Simulation summary

rhombohedral NaPd₂AlO₆ (space group R3) was studied in r2SCAN+rVV10, where its bulk modulus B equals 177 GPa. orthorhombic CsCuHfSe₂S (space group Cmcm) was studied in DFT-r2SCAN, where its bulk modulus B equals 41 GPa. Within DFT-r2SCAN, orthorhombic Na₃La₃Sn₂Ge (space group Pmc2₁) is found to have a bulk modulus B of 43 GPa. cubic VCo₃ (space group Pm3̄m) was studied in DFT-r2SCAN, where its bulk modulus B equals 223 GPa. tetragonal Sc₂AsSe (space group P4/mmm) was studied in DFT-r2SCAN, where its bulk modulus B equals 91 GPa. cubic ScRe₂ (space group Fd3̄m) was studied in DFT-r2SCAN, where its bulk modulus B equals 236 GPa. orthorhombic BaPbV₂O₆ (space group Pmm2) was studied in r2SCAN+U, where its bulk modulus B equals 64 GPa. rhombohedral K₃Au₃Sb₂ (space group R3̄m) was studied in r2SCAN+rVV10, where its bulk modulus B equals 25 GPa. orthorhombic Mg₆Sn₂Si (space group Immm) was studied in DFT-r2SCAN, where its bulk modulus B equals 50 GPa. orthorhombic Cu₃PS₄ (space group Pmn2₁) was studied in DFT-r2SCAN, where its bulk modulus B equals 88 GPa. trigonal Ir₂CuBe₃ (space group P3̄m1) (non-spin-polarized) was studied in DFT-r2SCAN, where its bulk modulus B equals 229 GPa. orthorhombic ScTi₂BeC₄ (space group Immm) was studied in DFT-r2SCAN, where its bulk modulus B equals 217 GPa.